According to LAK on r²SCAN geometries, hexagonal SiC (4H, P6₃mc) with 3.0×10²¹ Ge atoms/cm³ occupying 6.25% of the Si positions (periodic array of neutral dopants, site beside 4 C (hexagonal), at the undoped r2SCAN lattice, site symmetry 3m, no spin-orbit coupling) (remark: not checked against measurements; another form is close in energy, and other methods may prefer it) has a CB group velocity divided by that of the pristine host, corrected for supercell folding and taken at the level one electron per impurity atom would reach of 0.98, a fraction of spectral weight remaining in the unfolded conduction band at the one-electron-per-dopant filling level of 98 %, a Ge character of the CB (at E_F for 1 e⁻ per dopant) of 2.8 % and a projected weight of the undoped conduction band on the atom to be replaced, at the level one electron per dopant would reach of 4.7 %.
According to r²SCAN+rVV10 with HSE06 band edges, a substitutional I impurity at the Se site in 2H-WSe₂ (with the pure elements as reservoirs) (remark: not checked against measurements) has a defect formation energy at mid-gap of 2.04 eV and a thermodynamically stable charge state at E_F = E_VBM + E_g/2 of 1 e.